w-CoO(0001) with a bridging OH density of 5.7 × 10¹⁴ cm⁻² (Co native oxide model), reaction O-H* + Ru(tmm)(CO)3 → O-Ru(CO)3(tmm·H)* (Ru(tmm)(CO)3 = tricarbonyl(trimethylenemethane)ruthenium) at a full inhibitor layer of aniline (bound by aniline + OH* → C6H6N* + H2O; 3.6 per nm²), less one molecule per cell,, 1.40 nm² of surface per supercell by r²SCAN+rVV10 (remark: not checked against measurements; a higher saddle may lie on the way; an unconfirmed saddle) => transition-state energy (relative to the separated reactants) 0.37 eV, activation barrier (from the adsorbed state) 1.06 eV, shift of the transition-state energy by the inhibitor (inhibited less uninhibited surface, each at its best site) 0.17 eV
(110)-oriented W with a (2×1) superstructure of O in threefold hollows (one O per two surface W atoms), reaction MoOCl4 → MoOCl3* + Cl*, 1.13 nm² of surface per supercell by r²SCAN+rVV10 (remark: this method missed its lab check on barriers; a structure isn't fully relaxed) => transition-state energy (relative to the separated reactants) -2.93 eV
bare TiN(100), reaction Mo(CO)6 → Mo(CO)5* + CO* at a full inhibitor layer of pivalic acid (bound by tBuCOOH → C5H9O2* + ½ H2; 3.9 per nm²), less one molecule per cell,, 1.78 nm² cell by optB88-vdW//r²SCAN+rVV10 (remark: not checked against measurements) => transition-state energy (relative to the separated reactants) 2.32 eV, shift of the transition-state energy by the inhibitor (inhibited less uninhibited surface, each at its best site) 3.14 eV
bare Cu(111), reaction [C2H3O2]* + Hf(OiPr)4 → OiPr* + [C2H3O2]Hf(OiPr)3* (Hf(OiPr)4 = tetraisopropoxohafnium) at a full inhibitor layer of acetic acid (bound by AcOH → C2H3O2* + ½ H2; 6.7 per nm²), less one molecule per cell,, 1.48 nm² cell by r²SCAN+rVV10 (remark: not checked against measurements; an unconfirmed saddle) => transition-state energy (relative to the separated reactants) -0.33 eV, activation barrier (from the adsorbed state) 0.57 eV
a-HfO₂ with a surface OH coverage of 6.7 per nm², reaction O-H* + GaCl3 → O-GaCl2* + HCl at a full inhibitor layer of (dimethylamino)trimethylsilane (bound by SiMe3(NMe2) + H* → SiC3H9* + C2H7N; 2.5 per nm²), less one molecule per cell,, 1.19 nm² of surface per supercell by r²SCAN+rVV10 (remark: not checked against measurements; from a constrained structure, not a true saddle; one patch of a glass that a learned potential made; the true top may be higher) => transition-state energy (relative to the separated reactants) -1.44 eV, shift of the transition-state energy by the inhibitor (inhibited less uninhibited surface, each at its best site) -0.22 eV
bare Pt(111), reaction Hf(NMe2)4 → C8H23HfN4* + H* (by C-H scission; Hf(NMe2)4 = tetrakis(dimethylamido)hafnium) at a full inhibitor layer of acetic acid (bound by AcOH → C2H3O2* + ½ H2; 7.2 per nm²), 1.67 nm² cell by r²SCAN+rVV10 (remark: not checked against measurements; an inhibitor lifts off the surface, over an unknown barrier; an unconfirmed saddle; includes a rearrangement of the surface; the inhibitors move aside, over an unknown barrier) => transition-state energy (relative to the separated reactants) 0.24 eV, activation barrier (from the adsorbed state) 0.81 eV, shift of the transition-state energy by the inhibitor (inhibited less uninhibited surface, each at its best site) 3.76 eV
bare TaN(100) (cubic, distorted), reaction MoO2Cl2 → MoOCl2* + O* at a full inhibitor layer of pyridine (bound by pyridine → C5H4N* + ½ H2; 5.2 per nm²), 1.54 nm² of surface per supercell by r²SCAN+rVV10 (remark: not checked against measurements; the ideal slab's distortion is peculiar to this cell; the reference layer relaxed to a lower form) => transition-state energy (relative to the separated reactants) 0.42 eV, shift of the transition-state energy by the inhibitor (inhibited less uninhibited surface, each at its best site) 5.86 eV, reaction energy (from the separated reactants to the adsorbed products) -1.19 eV
bare CoSi2(111), ending in a Si-Co-Si trilayer, reaction Mo(CO)6 → Mo(CO)5* + CO*, 1.10 nm² cell by r²SCAN+rVV10 (remark: this method missed its lab check on barriers; a higher saddle may lie on the way; other bonds change too) => transition-state energy (relative to the separated reactants) -0.80 eV
clean (0001) facet of Ru, reaction C3H8ClSi* + H2O → SiMe3Cl + OH* at a full inhibitor layer of chlorotrimethylsilane (bound by SiMe3Cl → SiC3H8Cl* + ½ H2; 2.5 per nm²), 1.57 nm² of surface per supercell by r²SCAN+rVV10 (remark: this method missed its lab check on layers' densities and losses; a barrierless path may exist; a higher saddle may lie on the way; other bonds change too; some of the layer's molecules broke further as it was packed) => transition-state energy (relative to the separated reactants) -0.21 eV, largest barrier from a minimum on the path itself 0.67 eV
a-SiO₂ with a surface OH coverage of 4.1 per nm², reaction O-[C3H9Si]* + GaMe3 → O-GaMe2* + [C3H9Si]Me (GaMe3 = trimethylgallium) at a full inhibitor layer of (dimethylamino)trimethylsilane (bound by SiMe3(NMe2) + H* → SiC3H9* + C2H7N; 2.8 per nm²), 1.45 nm² of surface per supercell by ωB97M-V//r²SCAN+rVV10 (remark: not checked against measurements; one patch of a glass that a learned potential made; the slab has a lower form) => transition-state energy (relative to the separated reactants) 1.54 eV, activation barrier (from the adsorbed state) 2.16 eV, reaction energy (from the separated reactants to the adsorbed products) -0.16 eV, reaction energy (from the separated reactants to the separated products) 0.30 eV
bare Rh(111), reaction Ru(EtCp)2 → Ru(EtCp)* + EtCp* (Ru(EtCp)2 = bis(ethylcyclopentadienyl)ruthenium) at a full inhibitor layer of butanethiol (bound by BuSH → C4H9S* + ½ H2; 7.0 per nm²), 0.99 nm² cell by rev-vdW-DF2//r²SCAN+rVV10 (remark: not checked against measurements; a surface atom is drawn up, over an unknown barrier; its electronic state is in doubt; r2SCAN+rVV10's magnetism here may be an artefact; the top may be a constrained point on the way into the layer) => transition-state energy (relative to the separated reactants) 4.68 eV, shift of the transition-state energy by the inhibitor (inhibited less uninhibited surface, each at its best site) 6.77 eV
clean (0001) facet of Co, reaction CoCp(CO)2 → Co(C5H5)(CO)* + CO* (CoCp(CO)2 = dicarbonyl(cyclopentadienyl)cobalt) at a full inhibitor layer of aniline (bound by aniline → C6H6N* + ½ H2; 2.0 per nm²), less one molecule per cell,, 1.47 nm² of surface per supercell by optB88-vdW//r²SCAN+rVV10 (remark: not checked against measurements; from a constrained structure, not a true saddle) => transition-state energy (relative to the separated reactants) -2.65 eV, activation barrier (from the adsorbed state) 0.02 eV, shift of the transition-state energy by the inhibitor (inhibited less uninhibited surface, each at its best site) -0.32 eV